DFT results

DFT-r2SCAN run on an O vacancy with added NH near the interface of SiO2 on Si0.75Ge0.25(001) strained to Si, 0.3 Å into the Si0.75Ge0.25 from interface 1 (remark: one site in one model; not checked against measurements) finished: energy released on binding a free NH radical (positive if bound), charge 0 throughout = 6.17 eV, E_b (positive = bound) vs. free NH radical, E_F = E_VBM of Si₀.₇₅Ge₀.₂₅ = 6.17 eV, energy released on binding a free NH radical, Fermi level at the middle of the Si₀.₇₅Ge₀.₂₅ band gap = 6.17 eV, ΔE_b (positive if bound) relative to a free NH radical for E_F = E_CBM(Si₀.₇₅Ge₀.₂₅) = 6.17 eV